Calculated properties

Compound & Symmetry & Method & Compression modulus [GPa] \\
\hline
tetragonal Y5Rh4Au & P4/mmm & r2SCAN meta-GGA & 111 \\
monoclinic C3H6BiN9O & P21/c & r2SCAN+rVV10 & 20 \\
CaPtInGa & C2/m & r2SCAN meta-GGA & 72 \\
rhombohedral NbMo2Te4Se2 & R3m & r2SCAN+rVV10 & 40 \\
tetragonal Mn6Ga2N & P4/mmm & r2SCAN meta-GGA & 87 \\
Pd6GaSb2 & P-62m & r2SCAN meta-GGA & 145 \\
monoclinic Zn3Al2 & P21/m & r2SCAN meta-GGA & 89 \\
tetragonal TiPd5Ge & P4/mmm & r2SCAN meta-GGA & 178 \\
orthorhombic BaAg2HfS4 & I222 & r2SCAN+rVV10 & 43 \\
orthorhombic SrPd3Ge2 & Imma & r2SCAN meta-GGA & 106 \\
hexagonal Ho6RhBi2 & P-62m & r2SCAN+rVV10 & 68 \\
NiIr2 & P-3m1 & r2SCAN meta-GGA & 312 \\
trigonal BaNbTeO6 & P-31c & r2SCAN meta-GGA & 86 \\
Sc3IrPd2Al3 & P-62m & r2SCAN meta-GGA & 123 \\
orthorhombic Tb6Ni2Sn & Immm & r2SCAN meta-GGA & 59 \\
triclinic BaBi7Ti6O24 & P1 & r2SCAN meta-GGA & 86 \\
tetragonal Sr3TiIrO7 & I4mm & r2SCAN meta-GGA & 158 \\
Sr2FeN2 & P-1 & r2SCAN meta-GGA & 74 \\
tetragonal YFe8Al4 & I4/mmm & r2SCAN meta-GGA & 120 \\
orthorhombic La6In5Sb & Immm & r2SCAN meta-GGA & 50 \\
triclinic AgSbP2S6 & P-1 & r2SCAN+rVV10 & 22 \\
monoclinic Fe3PdP8 & P2/m & r2SCAN meta-GGA & 169 \\
RhAsP & P21/c & r2SCAN meta-GGA & 163 \\
cubic YAu2Sn & Fm-3m & r2SCAN meta-GGA & 99 \\
orthorhombic SrCaPt2Zn & Imm2 & r2SCAN meta-GGA & 80 \\
orthorhombic Ta3PdN & Cmcm & r2SCAN meta-GGA & 256 \\
monoclinic Ti5TaC3 & C2/m & r2SCAN meta-GGA & 207 \\
hexagonal ZrVB4 & P6/mmm & r2SCAN meta-GGA & 264 \\
MnNiRuAl & F-43m & r2SCAN meta-GGA & 192 \\
SrBiMnSbO6 & Pc & r2SCAN+U & 114 \\
monoclinic RhPt3Sn4 & P2/m & r2SCAN meta-GGA & 146 \\
Cu5O2(SeO3)2Cl2 & P21/c & r2SCAN meta-GGA & 38 \\